First-principles data

Zn2VO4 (Imma), (110) surface; r2SCAN; E_surf: 1.0 J m-2
Er3PdCu (R3), (2-1-16) surface; r2SCAN; E_surf: 1.2 J m-2
Ag2SiTeO6 (R3), (2-1-13) surface; r²SCAN+rVV10; E_surf: 1.0 J m-2
(1-32)-oriented Sc13Ru7IrPt6Si surface (P1); r2SCAN; E_surf: 1.9 J m-2
Ca3GaO (Pm-3m), (211) surface; PBEsol; E_surf: 0.9 J m-2
(211)-oriented double perovskite Ba2ScTaO6 surface; r2SCAN; E_surf: 1.5 J m-2
Ga32As8P23N (I-42m), (103) surface; r2SCAN (remark: may be polar); E_surf: 1.1 J m-2
(001)-oriented TlMgI3 surface (Pnma); r2SCAN; E_surf: 0.1 J m-2
(101)-oriented Pt14CuGe surface (P4/mmm); r2SCAN; E_surf: 1.6 J m-2
Cs2PdSi5S12 (I4/mcm), (110) surface; r2SCAN; E_surf: 0.1 J m-2
(11-21)-oriented NdAgCl4 surface (P3); r²SCAN+rVV10; E_surf: 0.4 J m-2
(011)-oriented MgCdHf2N4 surface (P2/c); r2SCAN; E_surf: 1.3 J m-2
(01-18)-oriented Ge2TeI2 surface (R-3m); r²SCAN+rVV10; E_surf: 0.2 J m-2
(110)-oriented zincblende GaAs surface; r²SCAN+rVV10; E_surf: 0.9 J m-2 [measured: surface energy 0.86 J/m² (zinc-blende, (110) face)]
Y2Hf3N6 (C2/m), (131) surface; r2SCAN; E_surf: 1.0 J m-2
InSiO2(AsO4) (C2), (100) surface plane; r2SCAN; E_surf: 1.0 J m-2